{"formula": "HZO", "sg": "Pc", "case": "lanthanum substitutional on hafnium, polar orthorhombic phase, alternating Hf/Zr (001) layers, charge state 0, S = 1/2, approximately C1 symmetry", "xc": "r²SCAN on HSE06 geometries", "remark": "a lower, rearranged state exists; the defect's images may have set the spin's place", "sum of Hf atomic spin populations [electrons]": -0.03, "sum of La atomic spin populations [electrons]": 0.01, "sum of O atomic spin populations [electrons]": 1.03, "sum of Zr atomic spin populations [electrons]": -0.01}